Calculated properties

HSE06-D3(BJ)//r2SCAN+rVV10 run on α-cristobalite SiO2(101) with 4.9 Si-CH3 per 100 Å², etch step (*O)3Si(CH3) + HF(g) + HF(g) → (*O)3SiF + CH4(g) + HF(g) (HF replacing CH3, with a second HF as the proton's relay), 1.63 nm² supercell finished: bottom of the slab's unoccupied states relative to vacuum at the end of the step, with any evolved gas removed = -0.82 eV